m-HfO₂, Ti_Hf–Sn_Hf complex, charge +1, spin 1/2, about C1 symmetry, nucleus: Ti with 7 O at 1.89 to 2.24 Å, part of the defect, 2.06 Å from the atom with the most spin by HSE06 (remark: transition-metal guests' couplings missed their lab check; much of the isotropic part may be the PAW potential's error; the orbital term is left out, and may be large) -> smallest-magnitude principal value of the ⁴⁷Ti hyperfine tensor 2.82 MHz, ⁴⁷Ti hyperfine matrix eigenvalue with the second-largest absolute value 3.53 MHz, principal value of A(⁴⁷Ti) with the largest magnitude 3.73 MHz, core spin-polarisation contribution to the ⁴⁷Ti Fermi contact term -1.88 MHz